Calculated properties

- gaseous TeMe(NEt2), name: (diethylamido)(methyl)tellurium: G0W0@ωB97X-D3(BJ)//ωB97X-D3(BJ) (remark: not checked against measurements) IE of occupied level 2, numbered from the top with degenerate levels merged 8.6 eV, IE of occupied level 3, numbered from the top with degenerate levels merged 10.4 eV, IE of occupied level 4, numbered from the top with degenerate levels merged 12.0 eV, IE of occupied level 5, numbered from the top with degenerate levels merged 12.3 eV, IE of occupied level 6, numbered from the top with degenerate levels merged 13.0 eV, IE of occupied level 7, numbered from the top with degenerate levels merged 13.9 eV
- gaseous AlH3(OMe2), name: (dimethyl ether)trihydridoaluminium: G0W0@ωB97X-D3(BJ)//ωB97X-D3(BJ) (remark: not checked against measurements) IE of occupied level 2, numbered from the top with degenerate levels merged 12.3 eV, IE of occupied level 3, numbered from the top with degenerate levels merged 13.1 eV, IE of occupied level 4, numbered from the top with degenerate levels merged 14.7 eV, IE of occupied level 5, numbered from the top with degenerate levels merged 15.0 eV, IE of occupied level 6, numbered from the top with degenerate levels merged 15.6 eV, IE of occupied level 7, numbered from the top with degenerate levels merged 17.8 eV
- gaseous MgEt2, name: diethylmagnesium: G0W0@ωB97X-D3(BJ)//ωB97X-D3(BJ) (remark: not checked against measurements) IE of occupied level 2, numbered from the top with degenerate levels merged 9.6 eV, IE of occupied level 3, numbered from the top with degenerate levels merged 12.0 eV, IE of occupied level 4, numbered from the top with degenerate levels merged 12.3 eV, IE of occupied level 5, numbered from the top with degenerate levels merged 14.1 eV, IE of occupied level 6, numbered from the top with degenerate levels merged 14.6 eV, IE of occupied level 7, numbered from the top with degenerate levels merged 19.4 eV
- gaseous GaCl2(OSiMe3), name: dichloro(trimethylsiloxo)gallium: G0W0@ωB97X-D3(BJ)//ωB97X-D3(BJ) (remark: not checked against measurements) IE of occupied level 2, numbered from the top with degenerate levels merged 12.1 eV, IE of occupied level 3, numbered from the top with degenerate levels merged 12.3 eV, IE of occupied level 4, numbered from the top with degenerate levels merged 12.4 eV, IE of occupied level 5, numbered from the top with degenerate levels merged 12.9 eV, IE of occupied level 6, numbered from the top with degenerate levels merged 13.5 eV, IE of occupied level 7, numbered from the top with degenerate levels merged 13.6 eV
- gaseous ZnMeF, name: fluoro(methyl)zinc: G0W0@ωB97X-D3(BJ)//ωB97X-D3(BJ) (remark: not checked against measurements) IE of occupied level 2, numbered from the top with degenerate levels merged 13.1 eV, IE of occupied level 3, numbered from the top with degenerate levels merged 13.9 eV, IE of occupied level 4, numbered from the top with degenerate levels merged 14.4 eV, IE of occupied level 5, numbered from the top with degenerate levels merged 17.8 eV, IE of occupied level 6, numbered from the top with degenerate levels merged 17.9 eV, IE of occupied level 7, numbered from the top with degenerate levels merged 22.6 eV
- gaseous Sb(tBu)Cl2, name: (tert-butyl)dichloroantimony: G0W0@ωB97X-D3(BJ)//ωB97X-D3(BJ) (remark: not checked against measurements) IE of occupied level 2, numbered from the top with degenerate levels merged 11.1 eV, IE of occupied level 3, numbered from the top with degenerate levels merged 11.3 eV, IE of occupied level 4, numbered from the top with degenerate levels merged 11.5 eV, IE of occupied level 5, numbered from the top with degenerate levels merged 12.0 eV, IE of occupied level 6, numbered from the top with degenerate levels merged 12.3 eV, IE of occupied level 7, numbered from the top with degenerate levels merged 12.4 eV
- gaseous AlMeCl2, name: dichloro(methyl)aluminium: G0W0@ωB97X-D3(BJ)//ωB97X-D3(BJ) (remark: not checked against measurements) IE of occupied level 2, numbered from the top with degenerate levels merged 11.9 eV, IE of occupied level 3, numbered from the top with degenerate levels merged 12.2 eV, IE of occupied level 4, numbered from the top with degenerate levels merged 12.6 eV, IE of occupied level 5, numbered from the top with degenerate levels merged 12.9 eV, IE of occupied level 6, numbered from the top with degenerate levels merged 13.4 eV, IE of occupied level 7, numbered from the top with degenerate levels merged 14.7 eV